Computed values

orthorhombic Si6 Ti1 V2 (C222, No. 21), $\mathrm{Cr_{V}}$, on 1 of 8 sublattice sites; r2SCAN meta-GGA; lattice parameter a: 4.595 Å; lattice parameter b: 7.923 Å; c: 6.374 Å; mean dopant–neighbour distance over the 10 closest atoms: 2.576 Å; relative variation of the volume per atom: -0.566 %
monoclinic Ag1 O7 Sc1 V2 (C2, No. 5), $\mathrm{W_{V}}$, on 1 of 6 sublattice sites; GGA-PBEsol; substitutional energy: 1.81 eV
trigonal Hf3 Nb1 S8 (P-3m1, No. 164), $\mathrm{S_{i}}^{0}$, 36-atom host supercell; HSE06+D3(BJ); D(E) averaged from about 0.4 eV below to about 0.4 eV above E$_F$: 0.154 states/eV per atom
trigonal P1 Pd6 Sb2 (P31m, No. 157), $\mathrm{V_{Pd}}^{0}$ (11-fold site), 27-atom host supercell; DFT-LDA; D(E) averaged from about 0.4 eV below to about 0.4 eV above E$_F$: 0.510 states/eV per atom
La6Al7 (R-3m), Gd substituting for La (16-fold site), 1 in 12; rMS-RPBEl; D(E) averaged from about 0.4 eV below to about 0.4 eV above E$_F$: 0.679 states/eV per atom; spin polarisation near the Fermi level: 0.61 %; cell spin magnetic moment: 7.105 μB; maximum spin magnetic moment on a single atom: 6.968 μB
tetragonal As1 Ba1 Pt2 (I-42d, No. 122); GGA-PBEsol; cell volume per atom: 27.2 Å³ per atom
tetragonal Mo2 Ti3 Zn1(101) slab (P4/mmm, No. 123), 12.0-Å-thick slab; HSE06 hybrid DFT (remark: doubtful: it includes the strain energy of another functional's geometry); surface energy per unit area: 2.32 J/m2
orthorhombic Mo1 Se1 Te3 W1 (Pmn2$_1$, No. 31), free-standing 2D crystal, thickness of 2 layers; r2SCAN+rVV10 (remark: doubtful); ionisation energy: 5.22 eV
MoSi2-type OsAl$_2$(101) slab, 8.9-Å-thick slab; r2SCAN meta-GGA; avg. NN distance r$_{NN}$: 2.553 Å; vertical distance between the film's topmost and bottommost nuclei: 7.729 Å; minimum interatomic distance: 2.532 Å
orthorhombic Fe1 Sn2 (Fmmm, No. 69), $\mathrm{Si_{Sn}}$ (site 2 of 2), on 1 of 24 sublattice sites; DFT-LDA; D(E) averaged from about 0.4 eV below to about 0.4 eV above E$_F$: 0.534 states/eV per atom; cell spin magnetic moment: 0.000 μB; maximum spin magnetic moment on a single atom: 1.915 μB
trigonal Mn4 Nb1 Zr1 (P-3m1, No. 164); GGA-PBEsol; net magnetization: 0.13 μB per atom
monoclinic Ir6 Sc5 Sn1 (C2/m, No. 12), $\mathrm{Ti_{Sc}}$ (site 2 of 3), on 1 of 10 sublattice sites; HSE06 hybrid DFT; D(E) averaged from about 0.4 eV below to about 0.4 eV above E$_F$: 0.216 states/eV per atom
hexagonal Cr3 Hf2 Ir1 (P6$_3$/mmc, No. 194); HSE06 hybrid DFT; elastic stiffness c33: 340.5 GPa; elastic stiffness c44: 72.03 GPa; Poisson's ratio (Voigt–Reuss–Hill average): 0.381
tetragonal Au4 Sc1 V1 (P4/mmm, No. 123); r2SCAN meta-GGA; D(E) averaged from about 0.2 eV below to about 0.2 eV above E$_F$: 0.448 states/eV per atom; spin polarisation near the Fermi level: 32.02 %; maximum spin magnetic moment on a single atom: 2.167 μB
monoclinic As1 I1 Te1 (P2$_1$/m, No. 11), free-standing 2D crystal, thickness of 2 layers; r2SCAN+D3(BJ); ionisation energy: 5.59 eV
ZrNb5N6 (R32), neutral O interstitial, 48-atom cell; r2SCAN meta-GGA; D(E) averaged from about 0.4 eV below to about 0.4 eV above E$_F$: 0.279 states/eV per atom
monoclinic Mo1 Nb1 Se6 W1 (Cm, No. 8); rVV10; theoretical band gap E$_g$: 0.00 eV
tetragonal Al4 Ni1 Ru3 (I4/mmm, No. 139), $\mathrm{Ru_{Ni}}^{0}$, 32-atom host supercell, chemical potentials taken from the elemental phases; PET-OMat-S (machine-learned potential); E$_f$: 0.39 eV
tetragonal Ag1 F1 Pb1 Se1(100) slab (P4/nmm, No. 129), 8.2-Å-thick slab; MACE-MPA-0 (machine-learned potential); surface energy per unit area: 0.27 J/m2
AuAg2In (P4/mmm); r2SCAN+SOC; D(E) averaged from about 0.4 eV below to about 0.4 eV above E$_F$: 0.308 states/eV per atom
Ca6S5 (C2/m), (010) surface, 17.9 Å film; HSE06 hybrid DFT; ionisation energy: 3.15 eV
Cs1 Li1 Pb1 Se2, film with its surfaces parallel to the (001) planes, ≈10-Å-thick layer with the outermost Cs substituted by K, indices in the ordered crystal's lattice basis; GGA-PBEsol; avg. NN distance r$_{NN}$: 2.749 Å; thickness excluding van der Waals radii: 6.115 Å; separation between a replacement atom and the closest atom in the rest of the thin film: 3.272 Å
orthorhombic Ba1 H4 O4 P2 (Ccce, No. 68), $\mathrm{Cl_{O}}$, on 1 of 16 sublattice sites; r2SCAN+D3(BJ); mean shortest interatomic distance from the doping site: 2.495 Å; relative variation of the volume per atom: 4.535 %
Zr2MoCu, (110) film, about 7 Å thick, with Au for the outermost Cu; r2SCAN meta-GGA; theoretical band gap E$_g$: 0.00 eV